Formula; Symmetry; Case; Theory; Computed bandgap energy [eV]
SrVAlS4; P4/nbm; -; GW (G₀W₀@r²SCAN); 1.94
Ni5GaAs; P4/mmm; -; PBEsol+DMFT; 0.00
Sr4CaHg; P4/mmm; -; HSEsol; 0.00
HfSi4C4Sn; Cm; (001) in-plane biaxial strain of +3%; hybrid DFT (HSE06); 0.00